DFT results

YBi2O4Cl [P4/mmm], +0.75% uniaxial strain parallel to [001] by PBE (remark: doubtful) -> hole effective mass (harmonic mean over directions) 1.040 m₀
TiGe3O6 [P4/mmm] by PBEsol -> V/N 10.9 A^3/atom